First-principles data

Calculations on ordered Hf$_{0.5}$Zr$_{0.5}$S$_{2}$ in R$\bar{3}$m (P = 6 GPa) with DFT-r2SCAN yield a volume of 18.1 Å^3/atom.
Calculations on Zn$_{3}$Pb$_{5}$O$_{8}$ in P4mm with r2SCAN+rVV10 yield an electron band mass of 0.41 mₑ.
With DFT-PBE, we obtain for β′-AuZn (remark: without LO-TO splitting) an ω$_{max}$(Γ) of 131 cm^-1.
With DFT-PBE, we obtain for IrNiGe in Amm2 a density of states within about 0.2 eV of the Fermi energy of 0.693 states/eV per atom.
With Stillinger-Weber (force field), we obtain for HgZn$_{5}$SeTe$_{5}$ in P3m1 a C$_{44}$ of 19.94 GPa.
Calculations on WMoSSe$_{3}$ in P3m1 ([1$\bar{1}$00], [11$\bar{2}$0] shear strain component = +4.5%) with GFN1-xTB (tight binding) (remark: doubtful) yield an electron band mass of 0.93 mₑ.
Calculations on Ti$_{5}$Al$_{2}$C$_{3}$ MAX phase (-2% (0001) biaxial strain) with DFT (LDA) yield a computed E$_{g}$ of 0.00 eV.
Calculations on silver nitrite in Imm2 (+1.2% axial strain in the [100] direction) with DFT (LDA) yield an electron band mass of 1.42 mₑ.
With DFT (LDA), we obtain for TiMoN2 in P63/mmc a density of states within about 0.2 eV of the Fermi energy of 0.594 states/eV per atom.
With PBE0@PBE, we obtain for ordered AlP$_{0.5}$As$_{0.5}$ in Ima2 a computed E$_{g}$ of 2.61 eV.
Calculations on GeSi$_{2}$ in I$\bar{4}$m2 with DFT-PBE yield a computed E$_{g}$ of 0.56 eV.
With HSE06@PBE, we obtain for Sb2Se3 in Pnma (+0.75% biaxial strain in the (100) plane) a computed E$_{g}$ of 1.24 eV. As measured, unstrained Sb2Se3 (orthorhombic, Pnma) has a band gap of 1.2 eV.
Calculations on a two-dimensional structure of BiSbSeTe$_{2}$ (in-plane ε$_{xx}$ = ε$_{yy}$ = +1%) with DFT-PBEsol (remark: doubtful) yield an E$_{vac}$ − E$_{VBM}$ of 5.22 eV.
With DFT-r2SCAN, we obtain for MgZnSi$_{2}$O$_{6}$ in R3 an electron band mass of 0.40 mₑ.
With TPSS, we obtain for In3TeSeS in Cm, no. 8 an electron band mass of 0.14 mₑ.
With DFT-PBEsol, we obtain for NbMoO$_{5}$ in Amm2 (remark: doubtful: it includes the strain energy of another functional's geometry) a ΔE$_{f}$ of -2.35 eV per atom.
Calculations on lead scandium antimonate in Amm2 with DFT-PBEsol (remark: without LO-TO splitting) yield an ω$_{max}$(Γ) of 713 cm^-1.
Calculations on Nb3MoSe8 in Pmm2 with rev-vdW-DF2 yield a volume of 21.6 Å^3/atom.
Calculations on Cs2Cr2V2O9 in P1 with PBE+U yield a ΔE$_{f}$ of -2.24 eV per atom.
Calculations on K$_{2}$ZnSiH$_{8}$ in P3m1 with PBE+D3(BJ) yield a computed E$_{g}$ of 2.29 eV.
Calculations on Ga$_{8}$Te$_{2}$Se$_{3}$S$_{3}$ in Cm with PBEsol+D3(BJ) yield an electron band mass of 0.16 mₑ.
Calculations on AlB$_{2}$P$_{3}$ in P3m1 (+0.5% axial strain in the [0001] direction) with DFT-PBE yield an a-axis length of 3.412 Å, a lattice constant c of 8.688 Å, a crystal density of 2.684 g/cm3, a nearest-neighbor distance averaged over all atoms of 2.038 Å, a shortest bond length from Al to its first coordination sphere of 2.244 Å and a longest Al bond length in the first coordination shell of 2.399 Å.
With PBE+D3(BJ), we obtain for InGa$_{3}$SeS$_{3}$ in P3m1 (-2% axial strain in the [0001] direction) a volume of 23.1 Å^3/atom.
With DFT-PBE, we obtain for InAlO3 in R3c an electron band mass of 0.27 mₑ.